Calculations on Rb2RuBr4Cl2 (space group C2/m) with r²SCAN+rVV10 yield a calculated E_g of 0.5 eV. Calculations on FeAsP (space group P21/c) with r2SCAN yield a calculated E_g of 0.6 eV.